DFT-PBEsol run on BiF3 (bismuth fluoride) (P63/mmc), pressure: 7.5 GPa finished: calculated bandgap = 5.42 eV
DFT (LDA) run on CuAu-ordered GaInP2, -2.4% equibiaxial strain in (001) finished: calculated bandgap = 0.84 eV [measured: unstrained Ga0.5In0.5P (alloy, F-43m): band gap 1.9 eV (298 K, direct, random alloy (disordered Ga/In))]
DFT-HSE06 run on BiCa4Te2Br (Cmme) finished: calculated bandgap = 1.03 eV
DFT-r2SCAN run on MgGa2O4 (magnesium gallate) (Cmce) finished: calculated bandgap = 2.52 eV
DFT-HSE06 run on Sr3HfSnO7 (I4mm), on the lattice of Ca3HfSnO7 finished: calculated bandgap = 5.35 eV
WC run on Sn2Ni4MgSr (R-3m) finished: calculated bandgap = 0.00 eV
DFT-HSE06 run on RuV10 (C2/m), -2% equibiaxial strain in (001) finished: calculated bandgap = 0.00 eV
v2-sregTM run on Co3Fe (Pm-3m) finished: calculated bandgap = 0.00 eV
DFT-r2SCAN run on S (sulphur) (P3221), +1.5% equibiaxial strain in (11-20) finished: calculated bandgap = 2.35 eV [measured: unstrained S (Fddd): band gap 2.65 eV (direct)]
DFT-PBEsol run on GaIn5Sb5As (P3m1), +1.5% equibiaxial strain in (0001) finished: calculated bandgap = 0.00 eV
DFT-HSE06 run on CoTiGe (P63mc) finished: calculated bandgap = 0.00 eV
DFT-HSE06 run on AgInSeTe (R3m), +2.4% biaxial strain in the (0001) plane, other dimensions held finished: calculated bandgap = 0.00 eV
revTPSS run on PdFe2Mn3 (P3m1) (remark: not the ground state) finished: calculated bandgap = 0.00 eV
DFT-r2SCAN run on Zn7MgO8 (Cm) finished: calculated bandgap = 1.53 eV
MS2 run on InScZn3Se6 (R3) finished: calculated bandgap = 1.83 eV
DFT-HSE06 run on Cu2GeTe3 (copper germanium telluride) (Cm), Imm2 ordered phase finished: calculated bandgap = 0.00 eV
DD-r2SCANH+SOC run on Zn3Mg2S2Se3 (Imm2), +1% equibiaxial strain in (010) finished: calculated bandgap = 3.46 eV
HISS run on Ni15CoFe4 (P4/mmm), -2% strain applied along the [110] axis finished: calculated bandgap = 0.00 eV
DFT-HSE06 run on SrMg2Ti2O7 (Cm) finished: calculated bandgap = 3.82 eV
DFT-HSE06 run on PbRhHf (Pnma), +0.75% strain applied along the [100] axis finished: calculated bandgap = 0.00 eV
DFT-r2SCAN run on Ir2Rh3Ag (P3m1) finished: calculated bandgap = 0.00 eV
DFT (LDA) run on CaReF6 (R-3) finished: calculated bandgap = 1.20 eV
WC run on Cu2SrO2 (I41/amd) finished: calculated bandgap = 1.75 eV [measured: band gap 3.3 eV (tetragonal, direct)]
DFT-r2SCAN run on AgZnTe2 (I-42d) finished: calculated bandgap = 0.00 eV